First-principles data

Formula	Space group	System	Functional	Remark	Result
alpha-gallium oxide	-	H atom occupying an O lattice site, charge +1, no free-carrier scattering, 1e20 defects/cm³	r²SCAN + T-matrix and Boltzmann transport	this method missed its lab check on dopants that give free carriers	mean phonon-defect scattering rate from the mass change alone (1.5 THz) 0.0094 ns⁻¹; mean phonon-defect scattering rate from the mass change alone (2 THz) 0.028 ns⁻¹; mean phonon-defect scattering rate from the mass change alone (3 THz) 0.12 ns⁻¹; mean phonon-defect scattering rate from the mass change alone (4 THz) 0.30 ns⁻¹; mean phonon-defect scattering rate from the mass change alone (6 THz) 0.23 ns⁻¹; mean phonon-defect scattering rate from the mass change alone (8 THz) 1.1 ns⁻¹
rhombohedral indium gallium zinc oxide (ZnInGaO₄)	R3m, no. 160	B atom occupying a Zn lattice site, ordered model, charge +1, no free-carrier scattering, 1e20 defects/cm³	PBEsol (partly with r²SCAN force constants) + T-matrix and Boltzmann transport	the same calculation in r2SCAN missed its lab check on dopants that give free carriers; the real, disordered material conducts heat much less well	mean phonon-defect scattering rate from the mass change alone (0.5 THz) 0.0038 ns⁻¹; mean phonon-defect scattering rate from the mass change alone (1 THz) 0.061 ns⁻¹; mean phonon-defect scattering rate from the mass change alone (1.5 THz) 0.30 ns⁻¹; mean phonon-defect scattering rate from the mass change alone (2 THz) 1.1 ns⁻¹; mean phonon-defect scattering rate from the mass change alone (3 THz) 12 ns⁻¹; mean phonon-defect scattering rate from the mass change alone (4 THz) 25 ns⁻¹
4H-silicon carbide	P6₃mc, no. 186	Ga atom occupying a Si lattice site, 4H polytype, hexagonal (h) Si site, charge -1, no free-carrier scattering, 1e20 defects/cm³	r²SCAN + T-matrix and Boltzmann transport	this method missed its lab check on dopants that give free carriers	mean phonon-defect scattering rate from the mass change alone (2 THz) 0.18 ns⁻¹; mean phonon-defect scattering rate from the mass change alone (3 THz) 1.1 ns⁻¹; mean phonon-defect scattering rate from the mass change alone (4 THz) 4.8 ns⁻¹; mean phonon-defect scattering rate from the mass change alone (6 THz) 83 ns⁻¹; mean phonon-defect scattering rate from the mass change alone (8 THz) 130 ns⁻¹; mean phonon-defect scattering rate from the mass change alone (12 THz) 55 ns⁻¹
α-alumina	-	Fe atom occupying an Al lattice site, charge +2, 3 unpaired electrons, no free-carrier scattering, 1e20 defects/cm³	r²SCAN + T-matrix and Boltzmann transport	this method missed its lab check on dopants that give free carriers; leaves out scattering by the defect's spin or reorientation	mean phonon-defect scattering rate from the mass change alone (2 THz) 0.089 ns⁻¹; mean phonon-defect scattering rate from the mass change alone (3 THz) 0.55 ns⁻¹; mean phonon-defect scattering rate from the mass change alone (4 THz) 2.4 ns⁻¹; mean phonon-defect scattering rate from the mass change alone (6 THz) 39 ns⁻¹; mean phonon-defect scattering rate from the mass change alone (8 THz) 73 ns⁻¹; mean phonon-defect scattering rate from the mass change alone (12 THz) 34 ns⁻¹